Calculated properties

LDA run on ScAlN2 (P4/mmm) finished: lowest optical-branch frequency at the BZ center (negative for an imaginary mode) = 223.2 1/cm
GGA-PBE run on ordered Ge1.5Si1.5N4 (No. 174), biaxially strained by +2% in the (0001) plane, cell otherwise fixed finished: lowest optical-branch frequency at the BZ center (negative for an imaginary mode) = 137.9 1/cm
SevenNet-0 (machine-learned potential) run on Ge (Ia-3), at 1 GPa finished: lowest optical-branch frequency at the BZ center (negative for an imaginary mode) = 51.90 1/cm
GFN1-xTB (tight binding) run on Ga6PAs5 (No. 156) finished: lowest optical-branch frequency at the BZ center (negative for an imaginary mode) = 33.26 1/cm
GGA-PBE run on osbornite (TiN), uniaxially strained by +1.5% along [001] finished: lowest optical-branch frequency at the BZ center (negative for an imaginary mode) = 460.4 1/cm
GGA-PBEsol run on Pt3Hg (Pm-3m), +1.6% biaxial strain in the (111) plane finished: lowest optical-branch frequency at the BZ center (negative for an imaginary mode) = 92.88 1/cm
LDA run on ordered SnS0.5Se0.5 (No. 166), -2% (10-10) biaxial strain finished: lowest optical-branch frequency at the BZ center (negative for an imaginary mode) = -37.16 1/cm
MACE-MPA-0 (machine-learned potential) run on ScNbO4 (No. 119) finished: lowest optical-branch frequency at the BZ center (negative for an imaginary mode) = -68.89 1/cm
MACE-MPA-0 (machine-learned potential) run on La3GaN4 (Pm-3m) finished: lowest optical-branch frequency at the BZ center (negative for an imaginary mode) = -296.2 1/cm
r²SCAN run on WVS4, nanosheet, biaxially strained in plane by +0.8% finished: lowest optical-branch frequency at the BZ center (negative for an imaginary mode) = 151.5 1/cm
PBE+D3(BJ) run on AgYF2I2 (R3m) finished: lowest optical-branch frequency at the BZ center (negative for an imaginary mode) = 14.06 1/cm
GGA-PBEsol run on chalcopyrite BeSiN2, uniaxially strained by -1.6% along [001] finished: lowest optical-branch frequency at the BZ center (negative for an imaginary mode) = 437.4 1/cm, mean electronic dielectric constant ε∞ = 4.607, long-wavelength refractive index n∞ averaged over polarisation directions = 2.147, birefringence (ne − no) = 0.003
SevenNet-0 (machine-learned potential) run on Cu2InScO4 (P-3m1) finished: lowest optical-branch frequency at the BZ center (negative for an imaginary mode) = 38.60 1/cm
SevenNet-l3i5 (machine-learned potential) run on Ca2RuNbO6 (No. 123) finished: lowest optical-branch frequency at the BZ center (negative for an imaginary mode) = -82.95 1/cm
LDA run on ZrNi3 (Pm-3m) finished: lowest optical-branch frequency at the BZ center (negative for an imaginary mode) = 159.3 1/cm
MACE-MPA-0 (machine-learned potential) run on Mn2CuNiIn8 (No. 89) finished: lowest optical-branch frequency at the BZ center (negative for an imaginary mode) = 41.27 1/cm